| crystal | space group | case | method | remark | result |
|---|---|---|---|---|---|
| a-InGaO (In:Ga = 1:2) | - | O atom (bonded to 1 In and 3 Ga; 3.11 Å from the defect) at interstitial H (charge +1; as a hydroxyl; nearest metals In at 2.5 Å, In at 2.5 Å, In at 2.7 Å, Ga at 2.7 Å and Ga at 2.7 Å) | LAK on r2SCAN geometries | such values missed their lab check; a learned potential made the glass | C_Q (e²qQ/h) of ¹⁷O -2.07 MHz |
| hydroxylated α-Al₂O₃(0001) (15.3 bridging OH/nm²) | - | band of the symmetric C-H stretch of CH3 bonded to Al (5 modes per cell) at the reacting site after the step O-SiMe3* + Al2Me6 → O-Al2Me5* + SiMe4 (earlier: SiMe3(NMe2) binds at O-H and loses NMe2 as HNMe2), in-plane cell area of 1.4 nm² | r2SCAN+rVV10 | the product may have lower forms | average length of the bonds undergoing the stretching vibration 1.098 Å; Cartesian interatomic force constant along the bond 29.2 eV/Å² |
| rutile germanium(IV) oxide | - | substitutional Zn impurity at the Ge site (ZnGe), charge 0, spin 1, about Cs symmetry, nucleus: Ge with 6 O at 1.82 to 1.95 Å, 1.95 Å from the atom with the most spin | DFT-HSE06 | - | e²qQ/h of ⁷³Ge 22.0 MHz; electric field gradient asymmetry parameter 0.13; Voronoi spin population of the atom -0.009 electrons; s-orbital spin population in the atom's PAW sphere -0.004 electrons; integrated p spin density inside the atomic PAW sphere -0.008 electrons; integrated d spin density inside the atomic PAW sphere -0.001 electrons |
| a-Al₂O₃ on a-InGaZn₄O₇ | - | Zn atom (bonded to 3 O at 1.91 to 1.97 Å and 1 F at 2.07 Å; bonded to the added F; 1.5 Å into the amorphous InGaZn4O7 from the interface) at an O vacancy with added F (charge +1; 0.3 Å into the amorphous Al2O3 from the interface) in a stack | r2SCAN ΔSCF on HSE06 geometries | atoms' shifts narrowly missed their lab check; one small model of the interface | Zn 2p binding energy shift relative to the average inside the defect-free amorphous InGaZn₄O₇ 0.75 eV |
| clean Si(100)-p(2×2) with buckled dimers | - | Mo atom (in ClMoO2; bonded to 2 O and Cl, and to Si of the surface) of reacted MoO2Cl2 (split into ClMoO2 (on Si) and Cl (on Si)), adsorbed at a surface density of 0.85 × 10¹⁴ per cm² | HSE06 ΔSCF on r2SCAN+rVV10 geometries | its lab check passed, but had no case like this; its calibration, in a metal, may not carry over; other products may be lower; less sure, as electrons probably drifted into a level that the hole pulls down; about the mean of a spin-split line; less sure for a transition metal in a compound | EB(Mo 3d5/2) (adsorbate-free surface E_vac = 0, calibrated to one experimental line) 234.99 eV |
| reaction Ru(C6H6)(chd)* → Ru(cyclo[CCHCHCHCHCH])(chd)* + H* on Al-terminated RuAl(100) precovered with 1.2 chd per nm² | - | 1.61 nm² cell, chd: 1,3-cyclohexadiene | harmonic transition-state theory on RPBE//rev-vdW-DF2 | the barrier may be too low, as DFT didn't follow the whole path; may be too fast, as any rise to the separated fragments isn't counted; the reactant is unbound in this method, so this means little | log10(k1/s⁻¹), forward step, T = 200 °C -0.7; log10(k1/s⁻¹), forward step, T = 300 °C 1.5; log10(k1/s⁻¹), forward step, T = 400 °C 3.0 |
| O vacancy near the interface of SiO₂ on the polar faces of Al₀.₂₅Ga₀.₇₅N | - | 5.9 Å into the amorphous SiO2 from interface 1, the metal face, (0001), of Al0.25Ga0.75N against SiO2, total charge 0, reaction: among the atoms of Si-Si + a free H atom, a step that forms Si-H | DFT-HSE06 | one path at one site in one model; the start was held apart, and is no minimum; not checked against measurements | initial-state energy relative to the neutral site and a free H atom 0.12 eV |
| otherwise adsorbate-free InAs(110) surface | - | reaction In(CH3)2* → InCH3* + CH3* (decomposition of an adsorbed fragment; the group's CH3 moves to a surface In atom that is three or more bonds from its site, and its In atom bonds to a surface In atom that is bonded to its site) at two bonded surface atoms (In-CH3 and As-In(CH3)2), A = 1.57 nm² per surface cell | HSE06-D3(BJ)//r2SCAN+rVV10 | not checked against measurements | reaction energy 0.41 eV; reaction energy to the product at the most stable site found 0.16 eV |
| α-cristobalite SiO2(101) with 4.9 single silanols per nm² | - | C atom (in C6H13O3V; bonded to 3 H and C; C-C 1.49 Å; one of 2 alike) of the adsorbed product of the step O-VO(OiPr)2* + H → O-VO(OiPr)(OCMe2)* + H2 (earlier: VO(OiPr)3 binds at O-H and loses OiPr as iPrOH), coverage 0.61 per nm² | PBEsol ΔSCF on r2SCAN+rVV10 geometries | not checked against measurements; the product may have lower forms; less sure, as electrons probably drifted into a level that the hole pulls down | core-level C 1s binding-energy shift (relative to C bonded to 3 H and C in gaseous VO(OiPr)3) 0.34 eV |
| SiH₃CH₃* dissociating to CH₃* + SiH₃* on Co/Si-terminated CoSi(100) carrying 0.6 preadsorbed iPr-dad per square nanometre | - | 1.56 nm² cell, iPr-dad: 1,4-diisopropyl-1,4-diazabutadiene | harmonic transition-state theory on rev-vdW-DF2 | this method missed its lab check on clean surfaces' barriers; an adsorbed state may be short-lived; it may split as it lands; the barrier may be too high, as the path starts above the reactants' lowest state | log10(k1/s⁻¹), forward step, T = 200 °C -0.7; log10(k1/s⁻¹), forward step, T = 300 °C 1.5; log10(k1/s⁻¹), forward step, T = 400 °C 3.1 |
| initially bare Mo(110), then modified (added N: 14.3 per nm²) | - | recoil ejection of N from the surface, kick along the outward normal to the N atom, which has 2 N-Mo bonds to the surface and is outermost, 0.84 nm² cell at 0 K | r2SCAN molecular dynamics | this method missed its lab check on differences between elements' cohesive energies; a weaker kick sends it skimming sideways, and might free it in the end | threshold recoil energy 7.94 eV; threshold recoil energy divided by the unrelaxed removal energy 1.16 |
| GaMe3 adsorbed on GaN(10-10), with one F on each top Ga and one H on each top N | - | molecular adsorbate, areal density 1.01 nm⁻² | HSE06-D3//r2SCAN+rVV10 | not checked against measurements; at best metastable, as a reacted form is lower in r2SCAN+rVV10 | electronic adsorption energy ΔE_ads, exothermic negative -0.86 eV |
| a single Ta adatom on Rh(100) | - | - | RPBE | the same calculation in r2SCAN+rVV10 missed its lab check on barriers; the adatom is metastable, as it's lower once it enters or rearranges the surface | lowest hopping diffusion barrier 1.278 eV; barrier for replacement of a surface-layer atom by the adatom (exchange process) 1.009 eV |
| additional O atom in a-TiB₂ | - | single supercell, most stable site, Ti neighbour distances 1.96, 1.98, 1.99, 2.11, 2.11 Å | DFT-r2SCAN | a most stable site has a host atom moved to another place, and a lower one may have been missed; a learned potential made the glass | Bader charge on O -1.33 e; estimated oxygen partial volume v_O 8.5 Å3; largest displacement magnitude among host atoms (on B) 1.81 Å |
| cubic boron monoarsenide | F4̄3m | antisite As on the B sublattice neighboring antisite As on the B sublattice (AsB–AsB), most stable geometry for each charge state | DD-r2SCAN | not checked against measurements | minimum eigenvalue of the elastic dipole tensor P(q = +1), electron chemical potential at the VBM (positive for a defect that expands the host) 21.1 eV; middle eigenvalue of the elastic dipole tensor, charge state +1, EF at the valence band maximum (positive for lattice expansion) 32.5 eV; most positive principal value of the elastic dipole tensor for charge state +1, Fermi level pinned at the VBM (positive for an expansive defect) 38.6 eV |
| (La,P)-codoped HfO₂ in the non-polar Pbcn phase, with La on 3.12% and P on 3.12% of cation sites | - | 0 GPa, Hf₃₀LaPO₆₄ quasirandom supercell, single configuration | HSE06 on r2SCAN+rVV10 geometries | not checked against measurements | energy relative to the polar o-phase (Pca2_1) 3.8 meV per formula unit |
| interstitial H near the interface of HfO2 on Ge(001) | - | 0.5 Å into the Ge from interface 2, the lower (001) face of Ge against HfO2, bonded to 1 O at charge +1, bonded to 1 O at charge -1, Fermi level at the VBM of Ge, against H2 molecules | HISS | one site in one model; the H stays a proton, with its electrons on the stack's own atoms; its depth differs with its charge; not checked against measurements | formation energy of the -1 charge state 0.47 eV |
| bare rutile SnO2(110) | - | ordered monolayer of the carboxylic acid C12H25NO2 (R-COOH → RCOO* + H*, R = 11-aminoundecyl, H* on a surface anion) | optB88-vdW on rev-vdW-DF2 geometries | this kind of calculation missed its lab check; sensitive to the slab's thickness; at one density or more, not every molecule is bonded to the surface; at one density or more, protons moved, so the layer isn't quite the equation's product | packing density with the lowest energy per molecule among 2.33, 3.11 and 4.66 2.33 molecules/nm² |
| HO₂⁻ (O-O intact) cleavage of the Ti-N bond of Ti(OH)₃-NHTi(OH)₃ in aqueous solution, a cluster model of the oxidised surface of Ti nitride | - | 3 additional explicit water molecules, 1 M etchant, pathway in which the metal first binds the incoming group | LC-ωPBE-D3(BJ)/SMD//B3LYP-D4 | this method missed its lab check; includes the metal's uptake of water; the metal may hold too few waters; forms with a further bridge, which can be much lower, were left out | TS4 Gibbs energy ΔG referenced to the separate reactants at 25 °C (Ti–N bond rupture) -68.8 kJ mol⁻¹; ΔGPC relative to isolated reactants (T = 25 °C) -149.7 kJ mol⁻¹ |
| amorphous In-Ga-Zn oxide (In:Ga:Zn = 2:1:2) | - | O atom (bonded to 2 In and 2 Zn; 3.80 Å from the defect) at an O vacancy (charge 0; the missing O was bonded to 1 Ga and 3 Zn; nearest metals Zn at 1.2 Å, Ga at 1.9 Å, Zn at 2.3 Å, Zn at 2.6 Å and Zn at 3.6 Å) | HSE06 on r2SCAN geometries | such values missed their lab check; a learned potential made the glass | C_Q (e²qQ/h) of ¹⁷O -1.29 MHz |
| 4H-carborundum | - | substitutional La impurity at the C site (LaC), La_C(h) in 4H, charge state +2, 1 unpaired e⁻, off-center relaxation, phonon scattering by free carriers omitted, N = 1×10^20 cm^-3, orientationally averaged | r2SCAN + T-matrix and Boltzmann transport | this method missed its lab check on dopants that give free carriers; leaves out scattering by the defect's spin or reorientation | lattice thermal conductivity at 300 K with defect scattering from the mass difference only 148 W m-1 K-1 |
| orthorhombic MgZnO₂ (Pmc2₁) doped with Sb at 3.12% of the Zn sites, i.e. 6.6×10²⁰ Sb per cm³ | - | ordered alloy, periodic neutral dopants, undoped r2SCAN lattice parameters, site sym. m, w/o SOC | DFT-r2SCAN | the same calculation in HSE06 missed its lab check; another form is close in energy, and other methods may prefer it | a-axis optical effective mass of the pure host with the Fermi level rigidly shifted to give the same electron density 0.429 m0; electron optical effective mass along b from the rigid bands of the pristine host at equal carrier density 0.448 m0; electron optical mass parallel to c for the rigid-band host at equal carrier concentration 0.439 m0 |
| VC | Fm-3m | B migration by the interstitial mechanism | RPBE + harmonic transition-state theory on rescaled r2SCAN geometries and vibrations | not checked against measurements; run without spin, though r2SCAN would give the crystal moments; most of the impurity would be trapped at vacancies, so a measured diffusivity would be lower | log₁₀[D(100 °C)/(m² s⁻¹)] -36.2; log₁₀[D(400 °C)/(m² s⁻¹)] -22.9; log₁₀[D(800 °C)/(m² s⁻¹)] -16.7; activation energy for diffusion from the Arrhenius slope at 400 °C 2.21 eV; log10 of the diffusion pre-exponential factor D0 (m²/s) at 400 °C -6.4 |
| RhSi | Pnma | Zr on Rh's site, rich limits set by the pure elements or spontaneous vacancies, ignoring other compounds | DFT-r2SCAN | not checked against measurements; may not be converged with the cell's size | solution energy of Zr under Rh-rich conditions, relative to bulk Zr 1.73 eV; solution energy of Zr under Si-rich conditions, relative to bulk Zr 0.04 eV |
| beta-Ga2O3 | C2/m | In on Ga's site next to Li on Ga's site, charge -1, spin 1/2, on the Ga site with 4 O at a mean 1.84 Å and the Ga site with 6 O at a mean 2.00 Å, about C1 symmetry, nucleus: In with 6 O at 2.06 to 2.21 Å, part of the defect, 2.17 Å from the atom with the most spin | r2SCAN on HSE06 geometries | the isotropic part lacks core polarization | A_iso(¹¹⁵In) -105 MHz; ¹¹⁵In dipolar hyperfine coupling T (A∥ = A_iso + 2T) -2.99 MHz |
| a single Al adatom at a B step (with a triangular microfacet), with Ni in every second site of its edge, of Al(111) | - | - | r2SCAN+rVV10 | this method missed its lab check on barriers; the adatom is metastable, as it's lower once it enters or rearranges the surface; the clean slab's structure differs between functionals; the added element's arrangement is assumed | ledge diffusion barrier, hopping at the foot of the step 0.673 eV |
| EtOH adsorbed on bare zinc-blende ZnS(110) | - | coverage 0.82 per nm², intact | RPBE-D3//r2SCAN+rVV10 | the same calculation in r2SCAN+rVV10 missed its lab check | electronic adsorption energy ΔE_ads, exothermic negative -0.88 eV |
| a-InGaO (In:Ga = 2:1) | - | In atom (neighbours O at 2.11, 2.12, 2.14 and 2.36 Å; H at 1.78 Å; nearest metal Ga at 3.04 Å; 1.78 Å from the defect) at interstitial H (charge -1; as H on metal; nearest metals In at 1.8 Å, In at 2.0 Å, Ga at 2.4 Å, Ga at 3.3 Å and Ga at 3.6 Å) | HSE06 on r2SCAN geometries | such values missed their lab check, which had only other elements; a learned potential made the glass; usually not the lowest form at this charge | ¹¹⁵In quadrupole coupling C_Q (eQV_zz/h) -220 MHz; quadrupolar asymmetry parameter ηQ 0.63 |
| [Ga(H₂O)₆]³⁺(aq) + C₁₀H₈N₂(aq) ⇌ [Ga(C₁₀H₈N₂)(H₂O)₄]³⁺(aq) + 2 H₂O | - | ligand, in any protonation state: 2,2′-bipyridine | ωB97M-V/C-PCM//B3LYP-D4 with no outer waters | the same calculation in ωB97M-V/SMD missed its lab check | common logarithm of the equilibrium binding constant at 25 °C 17.7 |
| reaction Pt(CH2CHCH2)2* + H* → Pt(CH2CHCH2)* + CH3CHCH2* on Si-terminated PtSi(011) (axes b < a < c) precovered with 2.5 H per nm² | - | in-plane cell area 1.58 nm² | harmonic transition-state theory on r2SCAN+rVV10//rev-vdW-DF2 | the same calculation in rev-vdW-DF2 missed its lab check on clean surfaces' barriers; the barrier may be too low, as DFT didn't follow the whole path; DFT didn't follow the whole path; may be too fast, as any rise to the separated fragments isn't counted | log10(kf/s⁻¹) at 200 °C, per site at unit coverages -6.9; log10(kf/s⁻¹) at 300 °C, per site at unit coverages -3.4; log10(kf/s⁻¹) at 400 °C, per site at unit coverages -0.9 |
| a single Co adatom on Cu(100) with Ru in a quarter of its top layer | - | - | transition-state theory on r2SCAN+rVV10 with PBEsol's prefactor | not checked against measurements; the program warned about an electronic state; the slab's magnetism may be an artefact; the added element's arrangement is assumed | hopping rate per path in the easiest direction at 25 °C 4.0 s⁻¹; hopping rate per path in the easiest direction at 100 °C 1100 s⁻¹; hopping rate per path in the easiest direction at 250 °C 620000 s⁻¹; hopping rate per path in the easiest direction at 400 °C 2.1e+07 s⁻¹ |
| gas-phase dissociative ionization e⁻ + Zr(NH2)3(NMe2) → Zr(NH2)2(NMe2)⁺ + NH2 + 2 e⁻ | - | - | CCSD(T)//ωB97X-D3(BJ) | not checked against measurements | minimum energy thermochemically required for the reaction at 0 K 9.81 eV |